Computed values

SiO₂ (silicon dioxide) [P6₃22], Na on the Si site (Na(Si)), substitution level 1/12 / PET-OMat-S (machine-learned potential) (remark: doubtful: the cell's symmetry or starting geometry may have kept it from a lower structure) / substitutional energy: 10.92 eV
InGa7P2As6 [Cm], Bi substituting for As (site 3 of 6), 1 in 12 / HSE06 / substitutional energy: 1.24 eV